Computed values

Within r2SCAN+rVV10, a cluster of 3 titanium atoms on hydroxylated monoclinic HfO₂(1̄11) with 2.3 terminal OH per nm² and 2.3 bridging OH per nm² (lowest-energy configuration found, surface reaction allowed) (remark: this method missed its lab check; may include a change of the surface itself; it reacts with the surface, and a lower structure may well be missing) is found to have an energy per atom to break the cluster up completely into isolated adatoms on the surface of 1.56 eV.